{"compound": "LaPtPb", "space_group": "P-62m", "method": "r²SCAN", "formation energy [eV atom⁻¹]": -1.00}
{"compound": "CaPd2P2", "space_group": "I4/mmm", "method": "r²SCAN", "solar absorptance of a flat surface [%]": 51, "quasi-static Q_LSPR (−ε1/ε2) at 800 nm": 0.08, "power reflection coefficient at 800 nm [%]": 44, "daylight transmittance at a film thickness of 10 nm [%]": 36, "absolute reflectance anisotropy between polarizations at 800 nm [points]": 21}